[DFT-r2SCAN] Y8C3NSe3 (R-3m, #166): Y–C nearest-neighbor distance = 2.51 angstrom, Y–N nearest-neighbor distance = 2.54 angstrom, Y–Se nearest-neighbor distance = 2.88 angstrom
[r2SCAN+rVV10] CsCl-type YSb (Pm-3m, #221) (remark: elastically unstable): elastic tensor component C11 = 96.3 GPa, elastic tensor component C12 = 56.6 GPa, elastic tensor component C44 = -38.3 GPa
[r2SCAN+rVV10] NaTlRuCl6 (C2, #5): total magnetic moment per atom = 0.00 μ_B/atom
[DFT-r2SCAN] TaSn2 (Fddd, #70): absorptive part of the interband relative permittivity at 0.5 eV = 70, absorptive part of the interband relative permittivity at 0.75 eV = 45, absorptive part of the interband relative permittivity at 1 eV = 30, absorptive part of the interband relative permittivity at 1.25 eV = 23, absorptive part of the interband relative permittivity at 1.5 eV = 20, absorptive part of the interband relative permittivity at 2 eV = 20
[DFT-r2SCAN] AgIn2Ga9 (P4/mmm): ε′(633 nm) = -44, absorptive part ε_2 of the complex permittivity for 633 nm light = 23
[DFT-r2SCAN] MnGe (P63/mmc): elastic tensor component C11 = 115 GPa, elastic tensor component C12 = 77.6 GPa, elastic tensor component C13 = 77.9 GPa, elastic tensor component C33 = 149 GPa, elastic tensor component C44 = 98.4 GPa
[r2SCAN+rVV10] C14H28Cu2O20 (P-1): bulk-to-shear modulus ratio = 2.28, v_l = 5.13 km s⁻¹, transverse elastic wave velocity v_t = 2.70 km s⁻¹, average acoustic velocity = 3.02 km s⁻¹, θ_D = 446 K, minimal lattice thermal conductivity (k_min) = 1.4 W/(m K)
[DFT-r2SCAN] Ta3AlB4 (Pmmm, #47): elastic tensor component C11 = 509 GPa, elastic tensor component C12 = 167 GPa, elastic tensor component C13 = 158 GPa, elastic tensor component C22 = 427 GPa, elastic tensor component C23 = 189 GPa, elastic tensor component C33 = 365 GPa
[DFT-r2SCAN] Sr2PdZn3Sn4 (P-4m2): D(E_F) with spin-orbit interaction = 0.35 per eV per atom
[r2SCAN+rVV10] CsKTe5 (Cm, #8): calculated direct gap E_g^dir = 0.75 eV, calculated band-gap energy (incl. SOC) = 0.46 eV
[r2SCAN+rVV10] Cs2ReBr5F (I4mm, #107): effective mass of electrons in the (001) plane = 10 m_0
[r2SCAN+U] LaMgNiFeO6 (Pc, #7): Ni local moment = 1.46 μ_B, Fe local moment = 3.13 μ_B
[r2SCAN+U] Ba2CuPtO6 (P-3m1): 450 nm reflectance = 20 %, 550 nm reflectance = 23 %, 633 nm reflectance = 19 %, 650 nm reflectance = 18 %
[DFT-r2SCAN] Ca2Ru3Ir2B4 (Fmmm, #69), 193Ir Mössbauer spectrum: Ir Mössbauer isomer shift with respect to iridium metal = 0.01 mm/s
[DFT-r2SCAN] Ta9W (P21/m, #11): mean Ta Bader volume = 17.6 Å^3, mean W Bader volume = 20.0 Å^3
[r2SCAN+rVV10] K3HCl2 (Immm, #71): splitting of the top two valence bands = 2.21 eV
[DFT-r2SCAN] Na2Cu2SnS4 (C2/m, #12): formation energy from the elements = -0.73 eV/atom
[DFT-r2SCAN] TaReSi (P-62m): electronic density of states at the Fermi level N(E_F) = 0.73 per eV per atom
[DFT-r2SCAN] MoRu (Cmmm): shear modulus = 113 GPa, Young's modulus E = 301 GPa, Poisson's ratio σ = 0.33, D_calc = 11.2 g/cm3, modulus of hydrostatic compression = 293 GPa, universal elastic anisotropy (A_U) = 0.34
[DFT-r2SCAN] Zr8Co3Au (C222, #21): D_calc = 7.95 g/cm3
[r2SCAN+rVV10] ScPSe4 (P-1): Sc 3d PDOS per atom integrated over occupied states = 1.6, occupied Sc 3d band centre relative to the VBM = -2.11 eV, P 3p PDOS per atom integrated over occupied states = 3.0, Se 4p PDOS per atom integrated over occupied states = 4.5, occupied Se 4p band centre relative to the VBM = -2.39 eV
[r2SCAN+rVV10] C7H8ClNOZn (P212121, #19): H–C nearest-neighbor distance = 1.08 angstrom, N–C nearest-neighbor distance = 1.34 angstrom, C–O nearest-neighbor distance = 1.40 angstrom, Zn–O nearest-neighbor distance = 1.94 angstrom, Zn–Cl nearest-neighbor distance = 2.20 angstrom
[DFT-r2SCAN] CaAg2ZnIn (Imm2, #44): elastic tensor component C11 = 51.5 GPa, elastic tensor component C12 = 50.5 GPa, elastic tensor component C13 = 56.6 GPa, elastic tensor component C22 = 87.4 GPa, elastic tensor component C23 = 56.5 GPa, elastic tensor component C33 = 95.7 GPa
[DFT-r2SCAN] Y2InSn2 (P4/mbm): ε′(633 nm) = 0.36, absorptive part ε_2 of the complex permittivity for 633 nm light = 20